Simulation summary

crystal & system & method & remark & E$_B$(Hf 4f7/2) − E$_B$(substrate Hf 4f7/2) [eV] & initial-state component of the Hf 4f7/2 binding energy shift with respect to the substrate line [eV] & Hf 4f7/2 final-state shift vs. the substrate line [eV] \\
\hline
aminated m-HfO$_2$(001) (3.8 μ-NH$_2$ nm⁻², 3.8 μ-OH nm⁻²) & surface Hf atom (bonded to 5 O and N, and to N of the adsorbate; 1.2 Å below the adsorbate-free surface's top heavy atom) beside intact adsorbed pyridine, at a coverage of 0.95/nm² & r2SCAN ΔSCF on r2SCAN+rVV10 geometries & its lab check passed, but had no case like this; the surface is metastable, as it has a lower form; less sure for a transition metal in a compound & -0.13 & -0.21 & 0.08 \\